DFT results

## Cd4TeSe2S (P-42m)
PET-OMat-S+D3(BJ) (machine-learned potential) results
VRH shear modulus G: 13.17 GPa
Young's modulus (Voigt–Reuss–Hill average): 36.22 GPa
elastic modulus C11: 57.99 GPa
elastic modulus C12: 43.12 GPa
elastic modulus C13: 43.32 GPa
elastic modulus C33: 58.90 GPa

## WZr3S2Se6 (P3m1)
rVV10 results
calculated electronic band gap: 0.00 eV